Simulation summary

- Sr3VO4N (P21/c), (100) surface: r2SCAN meta-GGA (remark: on (100), with the saddle 0.03 eV below the gas) activation barrier Ea for dissociative adsorption of H2(g) calculated with the r2SCAN functional 0 eV
- (11-2) monoclinic MgY2NSe2F surface (#11): r2SCAN meta-GGA (remark: on (11−2), next to N and Y) activation barrier Ea for dissociative adsorption of H2(g) calculated with the r2SCAN functional 0.28 eV, Ea(H2* dissociation, r2SCAN) 0.44 eV, ETS for H2 dissociation in r2SCAN 0.28 eV, final-state energy for H2 dissociation onto adjacent sites (r2SCAN) -0.15 eV